DFT results

MoOCl$_{4}$(a) → MoOCl$_{3}$(a) + Cl(a) on the Mo(321) surface with a preadsorbed hydrogen density of 10.8 atoms/nm², supercell area of 1.11 nm² / harmonic transition-state theory on optB88-vdW//rev-vdW-DF2 (remark: the same calculation in rev-vdW-DF2 missed its lab check on clean surfaces' barriers; may be too fast, as any rise to the separated fragments isn't counted) / decadic logarithm of the reactive sticking coefficient at 300 °C in the absence of blocking by the layer 0.0
reaction chd* → cyclo[CH2CHCHCHCHCH]* + H* on Ru(0001) precovered with 9.8 O per nm², 1.02 nm² cell, chd: 1,3-cyclohexadiene / harmonic transition-state theory on rev-vdW-DF2 (remark: this method missed its lab check on clean surfaces' barriers; any barrier to entering the layer is left out) / decadic logarithm of the reactive sticking coefficient at 300 °C in the absence of blocking by the layer 0.0